crystal, symmetry, method, magnetization M [μ_B/atom]
Sc5In3, "P6_3/mcm, #193", r2SCAN meta-GGA, 0.00